Crystal & Space group & Case & Theory & Remark & Result \\
\hline
zinc-blende GaP & F-43m & Mg on Ga's site next to interstitial H, charge -1, spin 1/2, about Cs symmetry, nucleus: Ga with 4 P at 2.35 to 2.36 Å, 3.87 Å from the atom with the most spin & HSE06 & this charge is never the stable one; the isotropic part lacks core polarization & Fermi contact term for ⁶⁹Ga 126 MHz; anisotropic part (A∥ − a_iso)/2 of the ⁶⁹Ga hyperfine interaction 5.15 MHz \\
trigonal Ta₂N (tantalum nitride) & P3̄1m & B bound to the Ta vacancy, B next to 5 Ta and 2 N, including the vacancy's formation, B taken from B2H6 with release of H2, removed Ta referred to the pure element & r2SCAN & not checked against measurements; a site further from the vacancy may bind it more & E_sol (no ZPE) 2.69 eV; zero-point-corrected energy of solution ΔE_sol 2.37 eV \\
monoclinic HfO₂ & - & Ca–vacancy complex (Ca_Hf–v_O), on the O site with 3 Hf neighbours at a mean 2.08 Å, net spin 0 μB at charge 0 and 1 μB at charge -1, in a metastable form at charge -1 & HSE06 & such energies were too low in their lab check & vertical absorption energy for exciting an electron from the defect at charge -1 to the conduction band 2.69 eV \\
amorphous In-Ga-Zn oxide (In:Ga:Zn = 10:1:1) & - & In atom (bonded to 5 O; to 6 O without the defect; 2.12 Å from the defect) at an O vacancy (charge 0; the missing O was bonded to 4 In; nearest metals In at 1.4 Å, In at 2.1 Å, In at 2.2 Å, In at 2.5 Å and In at 3.8 Å) & r2SCAN & such values missed their lab check, which had only other elements; a learned potential made the glass; it may ionize in a larger cell; the sign means little, as η is near 1 & QCC C_Q for In-115 -148 MHz; quadrupole asymmetry parameter η 0.94 \\
wurtzite BeO & P63mc & F on O's site next to a vacancy of O, charge -1, atom: F with 3 Be at 1.62 to 1.75 Å, part of the defect & HSE06 ΔSCF on r2SCAN geometries & such values missed their lab check, which had only other elements & F 1s binding energy minus that of fluorine substituting for oxygen in charge state +1 -2.05 eV \\
SiBrCH₃* dissociation into CH₃* and SiBr* on W(110) & - & - & harmonic transition-state theory on r2SCAN+rVV10//rev-vdW-DF2 & the same calculation in rev-vdW-DF2 missed its lab check on barriers; the path may rise further; only an estimate, as no saddle converged & log₁₀ of the forward rate constant k_f (s⁻¹) at 200 °C 11.0; log₁₀ of the forward rate constant k_f (s⁻¹) at 300 °C 11.4; log₁₀ of the forward rate constant k_f (s⁻¹) at 400 °C 11.8; base-10 logarithm of the per-site reverse rate constant in s⁻¹ at 300 °C and unit coverages -21.4 \\
w-AlN & - & O–Sc complex (O_N–Sc_Al), in its lowest form at each charge & HSE06 & not checked against measurements & lowest eigenvalue of the elastic dipole tensor in charge state 0 (positive for lattice expansion) 7.7 eV; second-largest principal component of the elastic dipole tensor for charge state 0 (positive if the defect expands the lattice) 10.4 eV; highest principal component of the elastic dipole tensor, P_max (charge state 0, positive for expansion of the host) 12.2 eV \\
alpha-Al2O3 & R-3c & Co on Al's site, net spin 2 μB at charge 0 and 3 μB at charge -1, in a metastable form at charge 0 & DD-r2SCAN & a lower electronic state was found; such barriers missed their lab check, and real ones can be far lower & ΔE_b for h⁺ capture (Marcus), initial charge state -1 0.52 eV \\
4H-SiC & - & Mg–C complex (Mg_Si–Cᵢ), 4H polytype, charge -1, spin 1/2, on the quasi-cubic site of Si, about Cs symmetry, nucleus: Si with 5 C at 1.85 to 1.95 Å, 1.95 Å from the atom with the most spin & PBEsol on HSE06 geometries & - & Voronoi spin population of the atom 0.057 electrons \\
Zn(C₂H₅)₂ adsorbed on a (111) iridium surface already carrying 3.1 acetylacetonate groups per square nanometer & - & 1.61 nm² cell, acac: acetylacetonate & rev-vdW-DF2 & this method missed its lab check on clean surfaces; it may split as it lands; the layer has a lower arrangement that the search missed; the search may have missed a lower arrangement of the layer & adsorption energy ΔE_ads (exothermic negative) -0.46 eV \\
monoclinic ZrO₂ & - & Pb replacing Zr (Pb_Zr), charge +1, spin 1/2, about C1 symmetry, nucleus: O with 2 Zr at 2.08 to 2.13 Å, 1 O at 2.31 Å and 1 Pb at 2.49 Å, with the most spin & HSE06 & - & net p-electron spin within the atom's projector augmented-wave sphere 0.465 electrons \\
reaction Rh(C2H4)2(acac)* → Rh(C2H4)(acac)* + C2H4* on Rh(111) precovered with 5.1 C2H5 per nm² & - & 1.57 nm² cell, acac: acetylacetonate & optB88-vdW//rev-vdW-DF2 & the same calculation in rev-vdW-DF2 missed its lab check on clean surfaces' barriers; the barrier may be too high, as the path starts above the reactants' lowest state; no saddle, and the path may rise further & energy barrier of the proposed pathway from the adsorbed reactant 1.46 eV; barrier along the proposed path, relative to the gas-phase reactant 0.50 eV \\
bare TiN(100) & - & Cl atom (in BCl2; bonded to B, and to Ti of the surface; one of 2 alike) of the adsorbed product of the step BCl3 → BCl2* + Cl*, coverage 0.86 per nm² & r2SCAN+rVV10 & the product may have lower forms & length of the Cl–B bond 1.89 Å; chlorine–titanium bond distance to the surface 2.60 Å; height above the topmost non-hydrogen atom of the adsorbate-free surface 2.4 Å \\
rutile SnO₂ & - & N–N complex (N_O–N_O), charge +1, spin 1/2, about C1 symmetry, nucleus: O with 3 Sn at 2.04 to 2.10 Å, 2.68 Å from the atom with the most spin & r2SCAN on HSE06 geometries & this charge is never the stable one; in a test radical the isotropic part was over 25% off the all-electron value & ¹⁷O hyperfine coupling (A_xx + A_yy + A_zz)/3 0.94 MHz; anisotropic part b of the ¹⁷O hyperfine interaction (A∥ = a_iso + 2b) -7.74 MHz \\
triclinic Ge₄Se₃S & P1̄ & Cd replacing Ge (Cd_Ge), an ordered alloy, on the 2i site with 1 S + 2 Se neighbours at a mean 2.53 Å & HSE06 & a charge may not be stable & (0/2-) transition level above the valence band 1.24 eV; (0/2-) transition level below the conduction band 0.22 eV \\
zinc-blende GaAs & F-43m & Si on As's site next to a vacancy of Ga, net spin 0 μB at charge 0 and 1 μB at charge -1 & HISS & it has rearranged away from the named sites; the same atoms are lower as another defect; one charge is never the lowest (negative U); from an extrapolated curve; such values missed their lab check & Franck–Condon shift d_FC in charge state 0, from the geometry of charge state -1 0.94 eV \\
diamond (Fd-3m) with Ge on 0.781% of the C sites (1.4×10²¹ cm⁻³) & - & periodic array of neutral dopants, at the undoped r2SCAN lattice, no spin-orbit coupling & LAK on r2SCAN geometries & not checked against measurements & rms electron–impurity matrix element times supercell volume at momentum transfer 0.88 Å⁻¹, 0.00 eV from the band edge 12 eV Å³ \\
H/Si(110) at a coverage of one H on every top-layer Si atom & - & etch step (*Si)(*SiH)2Si• + COF2(g) → (*Si)(*SiH)2SiF + COF(g) (the dangling bond taking F from COF2), 1.25 nm² cell & r2SCAN+rVV10 & - & change in surface-normal dipole per cell at the TS vs. the pre-reaction surface (outward positive) -0.23 e Å; charge q on the reacting Si at the TS geometry by Hirshfeld partitioning 0.09 e; charge q on the reacting C at the TS geometry by Hirshfeld partitioning 0.26 e; charge q on the reacting F at the TS geometry by Hirshfeld partitioning -0.09 e; change in outward dipole moment per cell after the reaction step and removal of any gaseous product, relative to the surface before the step -0.09 e Å \\
cubic C & Fd3̄m & Sn–C complex (Sn_C–Cᵢ), in its lowest form at each charge & HSE06 & depends on the cell's size; the spin is unsure & change in defect formation energy at -1.5% volumetric strain under hydrostatic deformation, charge state 0 1186 meV; change in defect formation energy at +1.5% volumetric strain under hydrostatic deformation, charge state 0 -1156 meV; E_f(ε) − E_f(0) for charge state q = 0, biaxial strain ε = -2% in the (001) plane, most favorable orientation 2005 meV; E_f(ε) − E_f(0) for charge state q = 0, biaxial strain ε = +2% in the (001) plane, most favorable orientation -3102 meV; E_form(ε = -1%) − E_form(ε = 0), uniaxial σ ∥ [110], q = 0, lowest-energy orientation 456 meV; E_form(ε = +1%) − E_form(ε = 0), uniaxial σ ∥ [110], q = 0, lowest-energy orientation -848 meV \\
cubic RhSi (rhodium silicide) & P2₁3 & B20 structure & r2SCAN & - & Bader net atomic charge on Si with 7 Rh and 6 Si nearest neighbours 0.86 e; Bader net atomic charge on Rh with 7 Si and 6 Rh nearest neighbours -0.86 e \\
C interstitial near the SiO₂/4H-SiC(11̄00) interface & - & 1.1 Å into the amorphous SiO2 from interface 1, bonded to 1 C + 1 O at charge +2, bonded to 1 O at charge -2 & HSE06 & one site in one model & total spin magnetic moment (q = +2) 0.00 μB; C–O bond length, the shortest bond of the C atom, in charge state +2 1.131 Å; intrinsic atomic orbital (IAO) partial charge of C in charge state +2 0.55 e \\
gas-phase reaction Ta(OH)₃I₂ + H₂O → Ta(OH)₄I + HI & - & - & PBE0-D3(BJ)//ωB97X-D3(BJ) & the same calculation in ωB97M-V missed its lab check on activation energies & TS enthalpy at 298 K relative to separated reactants (singlet pathway, step 1 of 2) -24.4 kJ/mol \\
cubic CoSi (cobalt silicide) & P2₁3 & B20 structure, in shear on (001) along [110], other stresses relaxed & r2SCAN & - & minimum acoustic wave modulus ρv_min² (21% shear strain) 48.5 GPa \\
boron-doped diamond (Fd-3m, 3.12% of C sites substituted, 5.5×10²¹ cm⁻³) & - & periodic array of neutral dopants, at the undoped r2SCAN lattice, no spin-orbit coupling & HSE06 on r2SCAN geometries & not checked against measurements & Fermi velocity relative to that of the undoped band, corrected for supercell zone folding 1.01; spectral weight retained by the unfolded band at E_F 84 %; B-derived fraction of the band at the Fermi level E_F 8.4 %; projected weight of the undoped band on the atom to be replaced, at the Fermi surface 3.1 % \\
pristine NiAl(110) & - & ordered monolayer of the thiol C11H24S (R-SH → RS* + ½ H2, R = undecyl), 4.33 molecules per nm², 1 per cell & rev-vdW-DF2 & this kind of calculation missed its lab check & height of the monolayer's topmost atom above that of the uncoated surface, excluding hydrogen atoms 12.2 Å \\
hydrogenated amorphous silicon carbonitride (SiCN:H) with 21% H (modelled as Si46N32C26H28) & - & reaction Si-H + H2 → Si-H + H2 of one molecule with one Si-H bond, at one 1.49 Å bond picked for a low transition state, with the attacked Si bonded to 1 H, 1 N and 2 C, and the leaving H to 1 Si, in the product & r2SCAN+rVV10 & the glass is a bond-switching model & internuclear distance r between the target silicon and the molecule's hydrogen atom that attacks it 1.49 Å \\
free-standing (101)-oriented anatase TiO₂ film (I41/amd, 6 cation layers thick) & - & 2×1 cell, bare, doped with 1 Ta for Ti and 1 N for O per 39 Å² cell, dopants in the middle layers & one-shot HSE06 on r2SCAN+rVV10 orbitals and geometries & not checked against measurements; the k-mesh can miss a band edge & ionization energy averaged over both surfaces 7.86 eV \\
α-quartz GeO2 & P3121 & Y on Ge's site, charge 0, spin 1/2, about C1 symmetry, nucleus: O with 1 Ge at 1.70 Å and 1 Y at 2.08 Å, 2.87 Å from the atom with the most spin & r2SCAN on HSE06 geometries & a lower, rearranged state exists; in a test radical the isotropic part was over 25% off the all-electron value & ¹⁷O hyperfine coupling (A_xx + A_yy + A_zz)/3 -16.5 MHz; anisotropic part b of the ¹⁷O hyperfine interaction (A∥ = a_iso + 2b) -14.9 MHz \\
Ge(111), with one H on each top Ge atom & - & etch step Cl2(g) → Cl (on a further Ge) + Cl (on a further Ge), with the surface's Ge-Ge and Ge-Ge parted, and Ge-H formed (the first reaction of Cl2 near the Ge-Ge back bond of (*Ge)2GeCl2; once the site has reacted with 1 HCl), 1.25 nm² cell & HSE06-D3(BJ)//r2SCAN+rVV10 & its electronic state is in doubt; its k-points omit Γ, so the gap may be too wide & computed electronic band gap of the thin slab in the transition structure, with surface states included 0.25 eV \\
NO on Se's site in free-standing monolayer 1T-PtSe2 & - & - & HSE06 & such sites, shapes and spins missed their lab check & total spin moment, charge state +1 0.0 μB; total spin moment, charge state 0 1 μB; total spin moment, charge state -1 0.0 μB \\
a-Hf₂Si₂O₅N₂ & - & reaction Hf-O + H2 → Hf-H + H-O of one molecule with one Hf-O bond, at one 2.11 Å bond picked as typical, with the attacked Hf bonded to 4 O and 2 N, and the leaving O to 1 Si and 2 Hf at angles of 97° and 100° to the bond & transition-state theory on r2SCAN+rVV10 & not checked against measurements; a learned potential made the glass; other bonds change too; may be several orders of magnitude too high; the search is unsure in glasses with a metal; includes the molecule's move from another atom, where it may react more easily; no tunnelling or back reaction & log10(k/s⁻¹) at 25 °C, with the molecule already next to the bond -24.5 \\
α-quartz SiO₂(101̄0) surface with 7.6 vicinal silanols/nm² & - & band of the O-H stretch of hydrogen-bonded OH bonded to Si (3 modes per cell) at the reacting site before the step O-H* + HfCl4 → O-HfCl3* + HCl, 1.3 nm² cell & r2SCAN+rVV10 & such values missed their lab check in r2SCAN+rVV10 & lowest harmonic frequency in the band 3406 cm-1; harmonic frequency ω of the band's highest-frequency mode 3420 cm-1 \\